First-principles data

## rhombohedral BiK2O6Sb in R3, -4.5% equibiaxial strain in (10-10)
PBE0@PBE results
calculated energy gap: 3.6 eV